DFT results

r²SCAN run on 4H-SnS2, -2% uniaxial deformation along [11-20] finished: median ħω of optical transitions = 6.026 eV